1. c-In₂O₃, F_O–Zn_In, charge +1, spin 1/2, on the In site with 6 O at a mean 2.19 Å, about C1 symmetry, nucleus: Zn with 5 O at 2.04 to 2.12 Å, part of the defect, 2.06 Å from the atom with the most spin: r2SCAN on HSE06 geometries (remark: the isotropic part lacks core polarization) ⁶⁷Zn Fermi contact parameter a -56.9 MHz, axial component (A∥ − A_iso)/2 of the ⁶⁷Zn hyperfine tensor -7.53 MHz
2. Si₃Ge (space group P-4m2) in which Sb replaces 1.04% of the Si atoms (3.8×10²⁰ cm⁻³), ordered alloy, periodic neutral dopants, 2Si+2Ge neighbor site, undoped r2SCAN lattice parameters, site sym. mm2, w/o SOC: HSE06 on r2SCAN geometries (remark: this method missed its lab check; another form is close in energy, and other methods may prefer it) optical effective mass of the undoped host in the rigid-band approximation at the same electron concentration 0.422 m₀, bare plasma energy for the same number of electrons in the rigid bands of the undoped host 1.11 eV
3. theta-Al2O3 (C2/m), Mg on Al's site, charge 0, spin 1/2, on the Al site with 6 O at a mean 1.93 Å, about C1 symmetry, nucleus: Al with 6 O at 1.87 to 1.96 Å, 1.96 Å from the atom with the most spin: r2SCAN on HSE06 geometries (remark: HSE06, which gave the structure, may spread the hole too far) quadrupole coupling constant C_Q(²⁷Al) 3.43 MHz, atomic spin population (Voronoi partitioning) -0.006 electrons
4. bare diamond(100) with an (2×1) reconstruction of symmetric dimers, surface C atom (bonded to H and 3 C; 0.1 Å above the adsorbate-free surface's top heavy atom) beside reacted SiH4 (split into SiH3 (on C) and H (on C)), surface concentration Γ = 0.99 nm⁻²: r2SCAN ΔSCF on r2SCAN+rVV10 geometries (remark: its lab check passed, but had no case like this; other products may be lower) E_B(C 1s) (adsorbate-free surface E_vac = 0, calibrated to one experimental line) 290.51 eV, C 1s BE shift from the substrate signal -0.44 eV, initial-state contribution to the C 1s core-level shift relative to the substrate peak -0.58 eV, final-state term of ΔE_B(C 1s) relative to the substrate peak 0.14 eV
5. α-cristobalite SiO2(101) with 4.9 single silanols per nm², band of the bend of OH bonded to Ru and Si (one mode per cell) at the reacting site before the step O-Ru(C5H5)* + H2O → O-Ru(OH)* + CpH (earlier: RuCp2 binds at O-H and loses Cp as CpH), 1.6 nm² cell: r2SCAN+rVV10 contrib. of named motion to band 71 %
6. clean GaN(101̄0) surface, Cl atom (bonded to Si, and to Ga of the surface) of intact adsorbed SiMe3Cl, surface concentration Γ = 1.01 nm⁻²: HSE06 ΔSCF on r2SCAN+rVV10 geometries (remark: its lab check passed, but had no case like this; at best metastable, as a reacted form is lower) E_B(Cl 2p3/2) (adsorbate-free surface E_vac = 0, calibrated to one experimental line) 205.39 eV
7. a-In-Zn-O (cation ratio In:Zn = 1:2), O atom (bonded to 1 In and 3 Zn; 3.37 Å from the defect) at an O vacancy (charge +2; the missing O was bonded to 1 In and 3 Zn; nearest metals Zn at 2.0 Å, Zn at 2.1 Å, Zn at 2.5 Å, In at 2.8 Å and In at 2.9 Å): HSE06 on r2SCAN geometries (remark: such values missed their lab check; a learned potential made the glass; includes a lasting rearrangement of the glass) C_Q(¹⁷O) -3.22 MHz
8. Co in place of Si at the coincidence-lattice heterointerface of C54 TiSi₂(001) and Si-terminated 3C-SiC(111), area per solute 0.59 nm², commensurate at 3:7 surface cells, twist angle of 10.7°, in-plane strains of 1.6% and 1% in SiC, lattice axes labelled a < b < c: RPBE (remark: the same calculation in r2SCAN missed its lab check; an idealized interface, with no sites tried inside the SiC) Rice-Wang strengthening energy per solute atom (positive = strengthening, negative = embrittling), solute remaining on the TiSi₂ surface 0.18 eV
9. zinc blende SiGe, point defect Fe_Si, an ordered alloy, charge -2, spin 2, about Td symmetry, nucleus: Ge with 4 Si at 2.39 to 2.40 Å, 6.06 Å from the atom with the most spin, mean of 12 alike: r2SCAN on HSE06 geometries (remark: the isotropic part lacks core polarization) ⁷³Ge Fermi contact hyperfine interaction -0.99 MHz, anisotropic ⁷³Ge hyperfine coupling constant b (A∥ = a + 2b) -0.28 MHz
10. a-In-Ga-O (cation ratio In:Ga = 2:1), O atom (of a hydroxyl; neighbours Ga at 1.90 Å (which has 5 O), In at 2.08 Å (5 O); H at 0.987 Å; 0.99 Å from the defect) at interstitial H (charge +1; as a hydroxyl; nearest metals Ga at 2.5 Å, In at 2.7 Å, In at 2.8 Å, Ga at 3.1 Å and In at 3.1 Å), broadening width 1 eV, energies corrected to reproduce the experimental peak in ZnO: r2SCAN with half a core hole (remark: not checked against measurements; a learned potential made the glass; includes a lasting rearrangement of the glass) absolute height of the 1st of 3 peaks in the oxygen K-edge absorption spectrum 0.84 Mb, O K-edge absorption cross section at the 2nd of 3 peaks 1.41 Mb, O K-edge absorption cross section at the 3rd of 3 peaks 0.47 Mb
11. tungsten substituting for gallium near the interface of amorphous HfO₂ on amorphous InGaZnO₄, z = 1.4 Å into amorphous InGaZnO₄, with z = 0 at interface 1: HISS (remark: one site in one model; shallow levels aren't counted; includes a wider rearrangement of the stack) equilibrium charge state over the entire bandgap of amorphous InGaZnO₄ 3 e
12. bilayer of MoSiGeN4 (N-Si-N-Mo-N-Ge-N from the bottom) with its upper layer shifted 5/6 of the cell's long diagonal from AbBcBbA AbBcBbA stacking, sites lettered from the bottom, anions in capitals, AbBcBbA BcCaCcB is at 1/3: r2SCAN+rVV10 (remark: not checked against measurements) stacking energy relative to AbBcBbA BcCaCcB 40.52 meV per unit cell, interlayer separation measured between the facing planes of atoms 3.202 Å, dipole potential step (upper vacuum relative to lower vacuum) -1074.3 mV
13. O vacancy plus H close to the interface between orthorhombic-phase HfO₂(100) and amorphous SiO₂, depth into orthorhombic HfO₂ from interface 1: 0.3 Å: HSE06 (remark: one site in one model) total spin magnetisation in charge state -1 0.00 Bohr magnetons, shortest bond distance from the H atom, to a neighbouring Si, charge state -1 1.575 Å, IAO atomic charge of H for the defect in charge state -1 -0.16 e
14. tetragonal (P42/nmc) Hf0.5Zr0.5O2 with La on 12.5% of the cation sites and Mo on 6.25% of the cation sites, stress-free, one quasi-random Hf13Zr13La4Mo2O64 cell: PBEsol (remark: the same calculation in r2SCAN+rVV10 missed its lab check; the tetragonal cell is distorted, and is tetragonal only on average) energy relative to the polar orthorhombic Pca2_1 phase -23.0 meV per formula unit
15. bare NiAl(110), ordered monolayer of the alkyne C14H26 (R-C≡CH → RCC* + ½ H2, R = dodecyl), 3.46 molecules per nm², 2 per cell: rev-vdW-DF2 (remark: this kind of calculation missed its lab check; such changes were mostly too negative) work function change upon coating -1.37 eV
16. aqueous conversion of [Sc(C6H4O2)2(H2O)2]⁻ (distorted octahedral, singlet, ligand bound by 4 phenolic O) to [Sc(C6H4O2)2(H2O)3]⁻ (octahedral, singlet, ligand bound by 3 phenolic O), balanced by liquid water; ligand, in any protonation state: catecholate: r2SCAN-D4/SMD//B3LYP-D4 with no outer waters (remark: not checked against measurements) change in standard Gibbs free energy at 25 °C 24.3 kJ/mol
17. a-Ga-Zn-O (cation ratio Ga:Zn = 2:1), O atom (bonded to 2 Ga and 1 Zn; 3.11 Å from the defect) at interstitial H (charge -1; as a hydroxyl; nearest metals Ga at 2.5 Å, Zn at 2.6 Å, Ga at 2.7 Å, Zn at 2.7 Å and Zn at 2.9 Å): HSE06 on r2SCAN geometries (remark: such values missed their lab check; a learned potential made the glass; metals trap two of the electrons; includes a lasting rearrangement of the glass) C_Q(¹⁷O) 5.29 MHz
18. nickel interstitial in amorphous ZrSiO₄, lowest-energy site per supercell, averaged over supercells: HSE06 on r2SCAN geometries (remark: not checked against measurements; a learned potential made the glass) (+2/+1) charge transition level above the VBM 3.42 eV, (+1/0) charge transition level above the VBM 4.42 eV
19. a shorted capacitor of polar (Pca21) Hf0.5Zr0.5O2 (111) between Ru(0001) electrodes, 6 cation planes thick, ordered alloy, hcp Ru strained to fit the film, abrupt single-domain model, polarization counted from cubic fluorite, with Zn in place of all the outermost cations and 1 O removed for each outermost cation at its top interface, polarized away from the top interface: HSE06 band edges on the r2SCAN+rVV10 line-up (remark: this method missed its lab check) Φ_n (P pointing away from the interface) 3.38 eV, electron barrier height for polarization directed toward the interface 2.40 eV, hole injection barrier at the electrode from which the polarization points away 2.35 eV, hole Schottky barrier height with polarization pointing toward the interface 3.33 eV
20. clean Ru(0001), band of the symmetric C-H stretch of CH2 bonded to C and Zn (one mode per cell) at the reacting site after the step ZnEt2 → ZnEt* + Et*, simulation cell of 1.0 nm²: r2SCAN+rVV10 (remark: the product may have lower forms) average length of the stretching bonds 1.096 Å, Cartesian spring constant between the bonded atoms along the internuclear axis 29.4 eV/Å²
21. substitutional point defect Fe_N in an unsupported h-BN monolayer: r2SCAN+rVV10 (remark: depends on the cell's size; not checked against measurements) formation energy when neutral (from bcc Fe and N2 gas) 9.04 eV
22. (0001) LaF₃, ligand transfer F* + B(OCH3)3 → OCH3* + BF(OCH3)2, which hands OCH3 to a top La atom (originally bonded to 9 F), cell area 1.33 nm²: RPBE//r2SCAN+rVV10 (remark: not checked against measurements) initial-state adsorption energy E_ads (negative values indicate binding) 0.31 eV, reaction energy to the adsorbed products, referenced to the separated reactants, excluding desorption 0.50 eV
23. amorphous InGaZnO4 with 6.9 OH per nm², band of the Ga-O stretch of OH bonded to Ga (the lower in wavenumber of 2 such; one mode per cell) at the reacting site after the step O-H* + O-AlMe2* → (O)2AlMe* + CH4 (earlier: AlMe3 monomer binds at O-H and loses Me as CH4), 1.2 nm² cell: PBEsol (remark: such values missed their lab check in r2SCAN+rVV10; one small patch, and a learned potential made the glass; another conformer than in r2SCAN+rVV10; the product may have lower forms) harmonic frequency 595 cm^-1
24. ZnTe, point defect H_Te, q = +1, H relaxed off-site to a vacancy–interstitial-like geometry, no electron–phonon scattering, defect density 1e20 cm⁻³, T = 300 K, relaxation time approximation: PBEsol (partly with r2SCAN force constants) + T-matrix and Boltzmann transport (remark: the same calculation in r2SCAN missed its lab check on dopants that give free carriers; the defect's scattering is probably a little low) frequency below which phonons contribute 50% of κ_L 0.77 THz, MFP at the 50% point of the phonon thermal conductivity accumulation function 220 nm